{"formula": "gas-phase reaction Mg(EtCp)2 + HF → Mg(EtCp)F + EtCpH", "xc": "PBE0-D3(BJ)", "remark": "not checked against measurements; the saddle lies below the separated products; the reactants first form a complex; the barrier from the reactants' complex may be much higher", "enthalpy of activation, ΔH‡, at T = 298 K for a single step, with separated reactants as the zero of enthalpy [kJ/mol]": -36.5, "activation entropy at 298 K and 1 bar for a single step, relative to separated reactants [J/(mol K)]": -137}
{"formula": "the gas-phase reaction WOBr4 + NH3 → WOBr3(NH2) + HBr", "xc": "PBE0-D3(BJ)//ωB97M-V", "remark": "not checked against measurements; the barrier from the reactants' complex may be much higher", "enthalpy of activation, ΔH‡, at T = 298 K for a single step, with separated reactants as the zero of enthalpy [kJ/mol]": 53.0}
{"formula": "gas-phase protolysis SiH3N(CH3)2 + HCOOH → SiH2(N(CH3)2)(OCHO) + H2", "xc": "PW6B95-D3(BJ)//ωB97X-D3(BJ)", "remark": "the same calculation in ωB97M-V missed its lab check on activation energies", "activation enthalpy ΔH‡ at 298 K for the singlet pathway from isolated reactants [kJ/mol]": 78.3}
{"formula": "gas-phase reaction Mo(CO)5 + SiH3OH → MoH(OSiH3)(CO)5", "case": "second reactant: a molecular model of a lone silanol, in its smallest model; surface modeled: silica", "xc": "PBE0-D3(BJ)//ωB97X-D3(BJ)", "remark": "not checked against measurements", "activation enthalpy ΔH‡ at 298 K for the singlet pathway from isolated reactants [kJ/mol]": 86.9}
{"formula": "gas-phase reaction Cu(Me-amd) → CuH + CH3NC(CH3)NCH2", "case": "Me-amd: N,N'-dimethylacetamidinate", "xc": "rev-vdW-DF2//PBE0-D3(BJ)", "remark": "the same calculation in ωB97M-V missed its lab check on main-group barriers; the saddle lies below the separated products", "Eyring activation enthalpy at 298 K (single step) [kJ/mol]": 22.2}
{"formula": "gas-phase reaction CoBr2 + H2 → CoHBr + HBr", "xc": "CCSD(T)//PBE0-D3(BJ)", "remark": "not checked against measurements; the saddle lies below the separated products; the program warned about an electronic state; oxidative addition wasn't searched", "enthalpy of activation, ΔH‡, at T = 298 K for a single step, with separated reactants as the zero of enthalpy [kJ/mol]": 140.1}
{"formula": "gas-phase reaction SiBr3N(CH3)2 → CH3NCH2 + SiHBr3", "xc": "PBE0-D3(BJ)", "remark": "the same calculation in ωB97M-V missed its lab check on main-group barriers", "Eyring activation enthalpy at 298 K (single step) [kJ/mol]": 298.0, "single-step activation entropy at 298 K and 1 bar [J/(mol K)]": -2}
{"formula": "gas-phase oxidative-addition pathway from Pt(CH₃)₂ + H₂O to PtH(CH₃)₂(OH)", "xc": "PW6B95-D3(BJ)//ωB97X-D3(BJ)", "remark": "the same calculation in ωB97M-V missed its lab check on activation energies", "activation enthalpy ΔH‡ at 298 K for the singlet pathway from isolated reactants [kJ/mol]": 78.1}
{"formula": "the gas-phase reaction Rh(EtCp)(C2H4)2 + H2 → RhH(C2H4)2 + EtCpH", "xc": "PBE0-D3(BJ)", "remark": "not checked against measurements; the saddle lies below the separated products; oxidative addition wasn't searched", "enthalpy of activation, ΔH‡, at T = 298 K for a single step, with separated reactants as the zero of enthalpy [kJ/mol]": 156.4, "activation entropy at 298 K and 1 bar for a single step, relative to separated reactants [J/(mol K)]": -109}
{"formula": "gas-phase reaction BH2N(C(CH3)(NCH(CH3)2))(CH(CH3)2) → CH3CH(CH3)NC(CH3)NC(CH3)CH3 + BH3", "xc": "ωB97M(2)//PBE0-D3(BJ)", "remark": "the same calculation in ωB97M-V missed its lab check on main-group barriers; the saddle lies below the separated products", "Eyring activation enthalpy at 298 K (single step) [kJ/mol]": 124.6}
{"formula": "gas-phase reaction Rh(EtCp)(CO)2 + NH3 → Rh(NH2)(CO)2 + EtCpH", "xc": "ωB97M(2)//PBE0-D3(BJ)", "remark": "not checked against measurements; the saddle lies below the separated products; the barrier from the reactants' complex may be much higher", "enthalpy of activation, ΔH‡, at T = 298 K for a single step, with separated reactants as the zero of enthalpy [kJ/mol]": 137.8}
{"formula": "the gas-phase reaction Ir(EtCp)(cod) + NH3 → Ir(NH2)(cod) + EtCpH", "case": "cod: 1,5-cyclooctadiene", "xc": "CCSD(T)//ωB97M-V", "remark": "not checked against measurements; the saddle lies below the separated products; the barrier from the reactants' complex may be much higher", "enthalpy of activation, ΔH‡, at T = 298 K for a single step, with separated reactants as the zero of enthalpy [kJ/mol]": 142.6}